[DFT-r2SCAN] trigonal ZrTi₃Zn₈ (space group #156), neutral vacant titanium site (next to 3 Ti, 12 Zn and 1 Zr), 36-atom simulation cell: electronic DOS in a window of about ±0.4 eV centered on the Fermi energy = 0.478 states/eV per atom, spin polarization ratio near the Fermi energy = -3.22 %, net spin magnetic moment per cell = 13.9 μ_B, largest atomic spin magnetic moment = 1.371 μ_B
[DFT (LDA)] trigonal Sn₇Ge₄Si (space group #156), neutral vacant germanium site (site 3 of 4), 36-atom simulation cell: electronic DOS in a window of about ±0.4 eV centered on the Fermi energy = 0.224 states/eV per atom
[r2SCAN-L] rhombohedral Nb₂Cr₃Al (space group #166), neutral antisite niobium on the aluminum sublattice, 24-atom simulation cell: electronic DOS in a window of about ±0.4 eV centered on the Fermi energy = 0.718 states/eV per atom
[r2SCAN+SOC] hexagonal LuIrAl (space group #189), tin on the aluminum site, 16.7% Sn doping: electronic DOS in a window of about ±0.4 eV centered on the Fermi energy = 0.569 states/eV per atom
[DFT-r2SCAN] rhombohedral Mg₂In₃ (space group #166): electronic DOS in a window of about ±0.4 eV centered on the Fermi energy = 0.333 states/eV per atom
[r2SCAN+rVV10] tetragonal SrMg₆Al₂ (space group #123), neutral interstitial nitrogen, 72-atom simulation cell: electronic DOS in a window of about ±0.4 eV centered on the Fermi energy = 0.416 states/eV per atom
[HSE12s] Ti4Rh3 (space group R-3): electronic DOS in a window of about ±0.4 eV centered on the Fermi energy = 0.771 states/eV per atom
[DFT-PBEsol] RbLiHgF6 (space group P312): electronic DOS in a window of about ±0.4 eV centered on the Fermi energy = 0.608 states/eV per atom
[DFT-HSE06] orthorhombic Nb₈Ir (space group #69), neutral vacant iridium site, 36-atom simulation cell: electronic DOS in a window of about ±0.4 eV centered on the Fermi energy = 0.838 states/eV per atom
[TM] Y2AgCu4Ga3 (space group C222), Sn substituting for Ga (4-fold site), 1 in 9: electronic DOS in a window of about ±0.4 eV centered on the Fermi energy = 0.531 states/eV per atom
[DFT (LDA)] tetragonal Zr₃ZnIn₂ (space group #123): electronic DOS in a window of about ±0.4 eV centered on the Fermi energy = 0.728 states/eV per atom
[vdW-DF] tetragonal NbIrNiZn (space group #119) (remark: doubtful: the average over energy may be far from the value at the Fermi level itself, and can even change the other way): electronic DOS in a window of about ±0.4 eV centered on the Fermi energy = 0.627 states/eV per atom
[OFR2] Y2C2Se (space group P-1), O substituting for C (site 2 of 2), 1 in 12: electronic DOS in a window of about ±0.4 eV centered on the Fermi energy = 0.284 states/eV per atom
[DFT-PBEsol] hexagonal niobium nitride (space group #189), molybdenum on the niobium site (3-fold site), 1 of 18 replaced: electronic DOS in a window of about ±0.4 eV centered on the Fermi energy = 0.211 states/eV per atom
[DFT (LDA)] tetragonal TaVAl₆ (space group #123), hafnium on the tantalum site, 1 of 4 replaced: electronic DOS in a window of about ±0.4 eV centered on the Fermi energy = 0.284 states/eV per atom
[DFT-r2SCAN] Ge2Si3C3 (space group Pm): electronic DOS in a window of about ±0.4 eV centered on the Fermi energy = 0.172 states/eV per atom
[BEEF-vdW] orthorhombic Sc₇MoN₈ (space group #69), dopants close together: electronic DOS in a window of about ±0.4 eV centered on the Fermi energy = 0.130 states/eV per atom
[OFR2] monoclinic ScHf₅N₆ (space group #12), sulfur on the nitrogen site (site 1 of 2), 1 of 18 replaced: electronic DOS in a window of about ±0.4 eV centered on the Fermi energy = 0.303 states/eV per atom
[DFT-PBEsol] trigonal Y₃Bi₂S (space group #164), iron on the bismuth site, 1 of 8 replaced: electronic DOS in a window of about ±0.4 eV centered on the Fermi energy = 0.473 states/eV per atom
[r2SCAN+SOC] hexagonal Hf₃B₂Bi (space group #194), neutral interstitial nitrogen, 36-atom simulation cell: electronic DOS in a window of about ±0.4 eV centered on the Fermi energy = 0.354 states/eV per atom
[HSE03] triclinic Sr₃Pt₄Ga₇ (space group #2), neutral vacant platinum site (5-fold site), 28-atom simulation cell: electronic DOS in a window of about ±0.4 eV centered on the Fermi energy = 0.376 states/eV per atom
[r2SCAN+D3(BJ)] Ba3Pt4Zn7 (space group P-1): electronic DOS in a window of about ±0.4 eV centered on the Fermi energy = 0.400 states/eV per atom
[DFT-r2SCAN] tetragonal ScNi₂Cu₄ (space group #139), tantalum on the scandium site, 1 of 4 replaced: electronic DOS in a window of about ±0.4 eV centered on the Fermi energy = 0.667 states/eV per atom
[r2SCAN+SOC] rock-salt InP (space group Fm-3m), W substituting for In, 25% W: electronic DOS in a window of about ±0.4 eV centered on the Fermi energy = 0.551 states/eV per atom
[r2SCAN+SOC] tetragonal Ti₃Pt₂Ga (space group #123): electronic DOS in a window of about ±0.4 eV centered on the Fermi energy = 0.891 states/eV per atom
[HSE03] Rh4GaAl3 (space group P4/mmm), Au substituting for Rh, 1 in 16: electronic DOS in a window of about ±0.4 eV centered on the Fermi energy = 0.347 states/eV per atom
[optB88-vdW] tetragonal La₇Bi₂SbN₂ (space group #139): electronic DOS in a window of about ±0.4 eV centered on the Fermi energy = 0.816 states/eV per atom
[SG4] trigonal Pd₂In₃ (space group #164): electronic DOS in a window of about ±0.4 eV centered on the Fermi energy = 0.268 states/eV per atom
[DFT-PBEsol] monoclinic CaSc₂Cu₉ (space group #12), neutral vacant scandium site, 36-atom simulation cell (remark: doubtful: the k-mesh, or the interpolation on it, may be too coarse): electronic DOS in a window of about ±0.4 eV centered on the Fermi energy = 0.581 states/eV per atom
[v2-sregTM] tetragonal WRh₆Sn (space group #123), neutral vacant tungsten site, 32-atom simulation cell: electronic DOS in a window of about ±0.4 eV centered on the Fermi energy = 0.854 states/eV per atom
[DFT (LDA)] tetragonal CaTi₂Ga₄ (space group #139): electronic DOS in a window of about ±0.4 eV centered on the Fermi energy = 0.683 states/eV per atom
[DFT-r2SCAN] MgAu8Al2 (space group P-1): electronic DOS in a window of about ±0.4 eV centered on the Fermi energy = 0.233 states/eV per atom